Computed values

| compound | symmetry | theory | remark | result |
|---|---|---|---|---|
| yttrium cobalt tin antimonide YCo$_{4}$Sn$_{3}$Sb$_{9}$ | Cm, No. 8 | r2SCAN+rVV10 | - | net magnetic moment 0.00 μB/atom |
| intermetallic Ca$_{9}$Pd | P6$_{3}$/mcm, No. 193 | DFT (r2SCAN) | the magnetic order is undecided | largest atomic moment 0.06 μB; magnetisation 0.00 T; size of the spin polarisation at Fermi level 0.00 % |